Formula, Space group, System, Method, Remark, Result
cubic GaAs, #216, "substitutional Sn on the Ga site at the Ga-core vacancy-type Frank partial, Burgers vector 1/3⟨111⟩, line along ⟨110⟩, fault plane (111), lowest core structure found, one defect per 16.0 Å of line", HSE06 on r²SCAN geometries, "the same calculation in r2SCAN missed its lab check in Si; includes the potential of a charged line, which depends on the cell", "binding energy to the dislocation (positive if they attract, charge +1) 0.43 eV"
SiC, P63mc, "Ta on Si's site at the C core of the basal 90° Shockley partial, 4H polytype, Burgers vector 1/3⟨1-100⟩, line along ⟨11-20⟩, glide plane (0001), core structure: glide set, with the single-period reconstruction, one defect per 12.3 Å of line", r2SCAN, this method missed its lab check in Si, "binding energy to the dislocation (positive if they attract, Fermi level at mid-gap, charge 0 at the core and +1 in the bulk) 1.67 eV; binding energy to the dislocation (positive if they attract, charge +1) 1.34 eV; binding energy to the dislocation (positive if they attract, charge 0) 2.54 eV"
cubic Si, #227, "Ga substituting for Si at an undissociated 60° dislocation, Burgers vector 1/2⟨110⟩, line along ⟨110⟩, glide plane (111), core structure: glide set, with a 5/7 ring and its core atoms paired along the line, one defect per 15.4 Å of line", HSE06 on r²SCAN geometries, the same calculation in r2SCAN missed its lab check, "binding energy to the dislocation (positive if they attract, charge -1) 0.66 eV"
cubic InP, #216, "nickel interstitial at the P-core 30-degree Shockley partial, Burgers vector 1/6⟨112⟩, line along ⟨110⟩, glide plane (111), core structure: glide set, with its core atoms paired along the line, one defect per 16.7 Å of line", HSE06 on r²SCAN geometries, the same calculation in r2SCAN missed its lab check in Si, "binding energy to the dislocation (positive if they attract, charge 0) 0.73 eV"
cubic GaSb, #216, "oxygen on the antimony sublattice at the Sb-core 90° Shockley partial dislocation, Burgers vector 1/6⟨112⟩, line along ⟨110⟩, glide plane (111), core structure: glide set, with the double-period reconstruction, one defect per 17.3 Å of line", dielectric-dependent r²SCAN hybrid on r²SCAN geometries, "the same calculation in r2SCAN missed its lab check in Si; includes the potential of a charged line, which depends on the cell; an electronic state is unsure", "binding energy to the dislocation (positive if they attract, charge -1) 1.93 eV"
hexagonal GaN, #186, "yttrium on the gallium site at the undissociated basal-plane screw dislocation, Burgers vector 1/3⟨11-20⟩, line along ⟨11-20⟩, core structure: shuffle set, in the middle of a six-membered ring, one defect per 12.7 Å of line", HSE06 on r²SCAN geometries, the same calculation in r2SCAN missed its lab check in Si, "binding energy to the dislocation (positive if they attract, charge 0) 1.72 eV"
cubic Ta, #229, "F on an interstitial site at the 1/2⟨111⟩ dislocation of screw character, Burgers vector 1/2⟨111⟩, line along ⟨111⟩, one defect per 8.5 Å of line", PBEsol, the same calculation in r2SCAN missed its lab check, binding energy to the dislocation (positive if they attract) 0.25 eV
cubic GaP, #216, "lithium interstitial at the P-core 90-degree Shockley partial, Burgers vector 1/6⟨112⟩, line along ⟨110⟩, glide plane (111), core structure: glide set, with the double-period reconstruction, one defect per 15.4 Å of line", r2SCAN, "this method missed its lab check in Si; includes the potential of a charged line, which depends on the cell", "binding energy to the dislocation (positive if they attract, Fermi level 0.45 eV above the valence band) -0.05 eV; binding energy to the dislocation (positive if they attract, Fermi level 1.15 eV above the valence band) 1.33 eV"